Cu₃Fe₂Ge (space group P6₃/mmc, #194) by DFT (LDA) -> density of states within about 0.4 eV of the Fermi energy 0.660 states/eV per atom, spin polarization ratio near the Fermi energy -50.36 %, largest local spin magnetic moment μ_spin 2.586 Bohr magnetons
Ga₅Mn₂ (space group P4/mbm, #127), -1.5% isotropic strain within the (001) plane by PET-OMat-S (machine-learned potential) -> strain energy per atom 5.708 meV atom⁻¹, half-trace of the in-plane stress tensor (compression negative) -4.295 GPa